compound	space group	method	remark	result	experiment
Sr3CoTaO7	Aea2	r²SCAN+U	-	mean atomic volume 13.5 Å3/atom	-
MnCrAsO6	P4_2nm, No. 102	HSE	-	maximum absolute local magnetic moment on Mn (atomic-sphere integration) 2.55 Bohr magnetons; maximum absolute local magnetic moment on Cr (atomic-sphere integration) 2.38 Bohr magnetons	-
CrNiPt	Imm2	r²SCAN	-	ρλ along the worst axis 14.6 ×10⁻¹⁶ Ω m²	-
La2Mg6Ag	C2/m, No. 12	r²SCAN	metallic, and in good metals electrons carry most of the heat	B/G 1.85; longitudinal elastic wave velocity (v_l) 4.30 km s⁻¹; v_t 2.41 km s⁻¹; v_m 2.68 km s⁻¹; Debye characteristic temperature 270 K; κ_ph,min 0.58 W/mK	-
C8H13NO3S	P2_1, No. 4	r²SCAN+rVV10	-	mean C Bader volume 7.8 Å^3; mean H Bader volume 6.4 Å^3; mean O Bader volume 16.6 Å^3; mean N Bader volume 14.0 Å^3; mean S Bader volume 27.3 Å^3	-
Mn2Si	I4/mmm, No. 139	r²SCAN	-	mean Mn Bader volume 11.5 Å^3; mean Si Bader volume 12.9 Å^3	-
Cs2Cu2PdBr6	C2/m, No. 12	r²SCAN+rVV10	-	occupation n_5p per Cs atom 6.0; Cs 5p-band center vs. VBM (occupied states) -7.88 eV; occupation n_3d per Cu atom 9.8; Cu 3d-band center vs. VBM (occupied states) -1.01 eV; occupation n_4d per Pd atom 9.0; Pd 4d-band center vs. VBM (occupied states) -2.46 eV	-
BaSr5Bi4	C2/m, No. 12	r²SCAN+rVV10	-	reflectance at 450 nm 37 %; reflectance at 550 nm 37 %; reflectance at 633 nm 35 %; reflectance at 650 nm 35 %	-
K5Na3Cl8	R-3m, No. 166	r²SCAN+rVV10	-	effective mass of holes in the a–b plane 3.7 m₀; c-axis hole mass m_h,c 3.7 m₀	-
CaNiTi2O6	C2/c, No. 15	r²SCAN+U	-	Curie point temperature 6.2 K; molecular-field ordering temperature 23 K; Curie–Weiss temperature 23 K; bandwidth of the spin-wave dispersion 12 meV; D_sw 5.4 meV Å²; A_ex 0.04 pJ/m	-
Ca3Ac2PuN6	C2/m, No. 12	r²SCAN	-	hull distance 74 meV per atom; cohesive energy (E_coh) 4.97 eV/atom; theoretical density 7.23 g/cm3; ΔE_f with SOC -1.238 eV/atom	-
LaMn3Sc4O12	Im-3, No. 204	r²SCAN+U	-	shortest Mn–O distance 1.92 Å; shortest Sc–O distance 2.09 Å; shortest La–O distance 2.73 Å	-
AgNi2S3	P-3m1, No. 164	r²SCAN	-	shortest Ni–S distance 2.18 Å; shortest Ag–Ni distance 2.71 Å	-
EuYSi4N7	P63mc	r²SCAN shifted to the HSE06 gap	-	RI at 589 nm (polarization ⊥ c) 2.16; index of refraction along c at a wavelength of 589 nm 2.18	-
Sc6PN2S3	C2/m, No. 12	r²SCAN	-	mean Sc Bader volume 10.1 Å^3; mean P Bader volume 24.2 Å^3; mean N Bader volume 16.2 Å^3; mean S Bader volume 23.7 Å^3	-
VCrAlC	P63mc	r²SCAN	-	ρλ along the worst axis 34.0 ×10⁻¹⁶ Ω m²	-
CuCoIrO6	P31c, No. 159	r²SCAN+U	-	calculated min. direct gap 0.30 eV	-
V2Mn2Fe2GeSi	P-4m2, No. 115	r²SCAN	-	absorptive part of the interband relative permittivity at 0.5 eV 0.19; absorptive part of the interband relative permittivity at 0.75 eV 0.46; absorptive part of the interband relative permittivity at 1 eV 4.7; absorptive part of the interband relative permittivity at 1.25 eV 13; absorptive part of the interband relative permittivity at 1.5 eV 25; absorptive part of the interband relative permittivity at 2 eV 54	-
CoNiZn2	Cmmm, No. 65	r²SCAN	-	Re ε_r at 633 nm wavelength -5.9; absorptive part ε_2 of the complex permittivity for 633 nm light 21	-
Ta4GaAlB2	P-6m2, No. 187	r²SCAN	-	occupation n_5d per Ta atom 3.9; centroid of the occupied Ta 5d PDOS (E_F = 0) -2.76 eV; occupation n_4s per Ga atom 1.2; centroid of the occupied Ga 4s PDOS (E_F = 0) -6.34 eV; occupation n_4p per Ga atom 2.2; centroid of the occupied Ga 4p PDOS (E_F = 0) -2.94 eV	-
Pt8Ga2Sb	C2/m	r²SCAN	-	Re ε_r at 633 nm wavelength -4.3; absorptive part ε_2 of the complex permittivity for 633 nm light 20	-
BaPuS3	Pnma, No. 62	r²SCAN+rVV10	-	S 3p-band center vs. VBM (occupied states) -1.96 eV	-
Ag6AuSn	P-6m2, No. 187	r²SCAN	-	DOS at the Fermi level 0.25 per eV per atom	-
CoSn3(PO4)4	Pm, No. 6	r²SCAN+U	-	shortest P–O distance 1.49 Å; shortest Sn–O distance 2.01 Å; shortest Co–O distance 2.03 Å	-
tetragonal InTe	I4/mcm, No. 140	r²SCAN+rVV10	-	absorptive part of the interband relative permittivity at 3 eV 22; absorptive part of the interband relative permittivity at 5 eV 9.4	-
YCrRh4Ga2	P4/mmm	r²SCAN	-	electric field gradient (EFG) V_zz at rhodium nuclei 0.81 ×10²¹ V/m²; η_Q(Rh) 0.79	-
TiNi12Si3	P4/mmm, No. 123	r²SCAN	-	ρλ along the worst axis 31.2 ×10⁻¹⁶ Ω m²	-
AgCd2PuO6	R3, No. 146	r²SCAN	-	density of states effective mass for electrons 3.7 m₀; effective density of states at the conduction band edge at 300 K 1.8e+20 cm^-3; spacing of the two lowest conduction bands in the spin channel of the CBM 0.27 eV; m_h 4.6 m₀; hole DOS mass m_dh 9.3 m₀; effective density of states in the valence band at 300 K 7.1e+20 cm^-3	-
YIrGa2	Cmcm	r²SCAN	-	unscreened Drude plasma frequency ħω_p 4.69 eV; smallest principal value of unscreened ħω_p 4.15 eV; lowest plasmon excitation energy 14.83 eV; absorptance averaged over the solar spectrum in the opaque limit 44 %; T_lum (film thickness 10 nm) 28 %; width of the hyperbolic region 0.00 eV	-
SrRhAl6	P4/mmm, No. 123	r²SCAN	-	ρλ along the worst axis 25.2 ×10⁻¹⁶ Ω m²	-
HfCrIr2	P4/mmm, No. 123	r²SCAN	-	ρλ along the worst axis 15.6 ×10⁻¹⁶ Ω m²	-
SiO2	Ama2, No. 40	r²SCAN	-	r2SCAN gap without SOC 6.41 eV	SiO2 (phase not stated): band gap 9.0 eV (indirect)